DFT results

Within r²SCAN+D3(BJ), orthorhombic Rb$_{2}$NaAgTiSe$_{4}$ [C222, no. 21] (remark: doubtful: the cell and its end members may not have kept one structure) is found to have a mixing energy relative to Rb$_{2}$Ag$_{2}$TiSe$_{4}$ and Rb$_{2}$Na$_{2}$TiSe$_{4}$ in the C222 structure of -5.592 meV atom⁻¹.